- Zr2Br3Cl3 [P-62m]: rVV10 density of states within about 0.4 eV of the Fermi level 0.718 states/eV per atom
- monoclinic NbRh [P2/m, no. 10], Pt substituting for Rh (site 2 of 2), 1 of 12 replaced: r2SCAN substitution energy -0.6 eV
- orthorhombic ZrNb2VN4 [Pmm2, no. 25], W substituting for Nb (site 1 of 2), 1 of 8 replaced: HSE06 (remark: doubtful: it includes the strain energy of another functional's geometry) substitution energy 1.8 eV
- rhombohedral RhCu5 [R32, no. 155]: r2SCAN density of states within about 0.4 eV of the Fermi level 0.496 states/eV per atom